Computed values

- LaTiO3 (C2/m): DFT (r2SCAN) lattice constant a 13.19 Å, lattice constant b 3.883 Å, lattice constant c 5.897 Å, density 5.169 g/cm³, mean distance to the nearest neighbour 2.023 Å, β of the conventional cell 92.76 °